Formula, Space group, Functional, Result
NiFeP, No. 189, r²SCAN, crystal density 7.37 g/cm3; formation energy with respect to competing phases 48 meV atom⁻¹; E_coh 4.62 eV per atom; DOS at the Fermi level 0.16 per eV per atom
Cu₂K₂GeS₄, No. 13, HSE06, net magnetization 0.00 μ_B/atom